InSb, Fe at the In position (FeIn) by DD-RSH-CAM (remark: this charge state isn't settled) → closest iron–antimony distance, charge state -1 2.71 Å, displacement of Fe from the lattice site in charge state -1 0.09 Å